aluminum arsenate (AlAsO₄) [I4̄], (100) facet, O-terminated, with O and AlAs beneath; r2SCAN; Δz of surface O (positive away from the slab center): -0.13 Å
K₃P₆N₁₁ [P4₁32], V(K) defect, 4a position with (x, y, z) = (0.38, 0.38, 0.38); r2SCAN with HSE06 band edges (remark: further charges may be stable); unpaired-electron count n_unp at a net charge of 0: 1; unpaired-electron count n_unp at a net charge of -1: 0.00
Cu₂MgSiTeSe₃ [Cm], (111̄) facet, terminated by half a layer of Mg, with Se beneath, from the bulk band edges; HSE06; valence band maximum below the vacuum level: 5.52 eV
K₃BAs₂ [C2/c], Si(B) defect, at the defect's most favorable μ limit; r2SCAN+rVV10 with HSE06 band edges; ΔH_f (E_F = E_VBM + E_g/2): 1.51 eV
tin monoxide (SnO) [Pmn2₁], Li(Sn) defect, at the defect's most favorable μ limit; r2SCAN+rVV10 with HSE06 band edges (remark: further charges may be stable); ΔH_f (E_F = E_VBM + E_g/2): 0.85 eV
BiGe4Te5 [Immm], (001) surface, ending in BiTe over Ge; r2SCAN+rVV10; E_vac − E_F: 4.29 eV
monoclinic silver carbonate; r2SCAN; E_hull: 0.0 meV/atom; cohesive energy of the solid: 4.50 eV atom⁻¹; density: 6.10 g cm⁻³ [measured: density 6.077 g/cm³ (monoclinic, 293 K)]
In₂TiO₃ [Pnma], (101) facet, In-terminated, with In and O beneath, from the bulk band edges; r2SCAN+U; conduction band minimum below the vacuum level: 3.37 eV
La₂SiO₄Se [Pbcm], (100) facet, Se-terminated, with La beneath, from the bulk band edges; r2SCAN; conduction band minimum below the vacuum level: 2.80 eV
Al₆Ge₅ [R3̄c], (011̄2) facet, Al-terminated, with Ge beneath; r2SCAN; filled surface-state position with respect to the VB maximum: 0.15 eV; mean in-plane tensile surface stress: 0.6 N/m
V₂FeGe [Ama2], (001) facet, Ge-terminated, with V beneath; r2SCAN; E_vac − E_F: 4.60 eV
indium monosulfide (InS) [R3m], V(S) defect, 3a position with (x, y, z) = (0, 0, 0.5); r2SCAN+rVV10 with HSE06 band edges; unpaired-electron count n_unp at a net charge of 0: 0.00; unpaired-electron count n_unp at a net charge of -1: 1
wurtzite aluminum nitride, chromium hopping between interstitial positions, triply positive, unpaired electrons: 3; RPA+ on r2SCAN's orbitals (remark: this method missed its lab check); ΔE_m for migration in the (0 0 1) plane: 2.47 eV
CsTa₃O₆(SeO₃)₂ [P3̄m1], (101̄2) facet, O-terminated, with O and Se beneath, from the bulk band edges; r2SCAN; conduction band minimum below the vacuum level: 4.66 eV
Hf3Ge2 [P4/mbm], (100) surface, ending in half a plane of Hf over Ge; r2SCAN; surface formation energy: 2.01 J m-2
La₂PtO₂ [I4/mmm], (001) facet, terminated by half a layer of Pt, with La beneath; r2SCAN; surface formation energy: 0.85 J m-2